Computed values

Compound	Symmetry	Method	Electron density of states mass [m_e]	Effective density of conduction states at 300 K [per cm³]	Distance to the next conduction band of its spin [eV]	Hole density of states mass [m_e]	Effective density of valence states at 300 K [per cm³]	Distance to the next valence band of its spin [eV]
triclinic CeTlSiS$_{4}$	P-1, no. 2	r2SCAN+rVV10	21	2.4e+21	0.00	25	3.1e+21	0.03